Computed values

Q: What does PET-OMAD-S (machine-learned potential) give for PtPdZn2 [Cmcm]?
A: The formation energy is -0.6 eV per atom.